Computed values

At the DFT-PBEsol level, MnRuP4 (P2/m) shows a mean distance from the P site to its 4 nearest neighbours of 2.298 Å. According to PBEsol+SOC, CeAg2Ga (Fm-3m) has a computed band gap of 0.0 eV. According to DFT-r2SCAN, ordered Sc0.4In0.4Ga0.2N (R3m) (remark: doubtful) has a hole mass (harmonic mean over directions) of 0.472 m_e. At the vdW-DF2 level, TiMoSi2C4 (P3m1) (under an applied pressure of 4 GPa) shows a density of states within about 0.2 eV of the Fermi level of 0.253 states/eV per atom.